bismuth tungsten oxide (Bi$_2$WO$_6$) (Cmce); DFT (PBEsol); theoretical density 9.603 g/cm^3; avg. NN distance r$_{NN}$ 2.052 angstrom; a 5.369 angstrom; b 16.66 angstrom; length of lattice vector c 5.396 angstrom; average W-site bond length (6 nearest neighbors) 1.916 angstrom [experiment: Bi2WO6 (Pca21): density 9.5 g/cm³]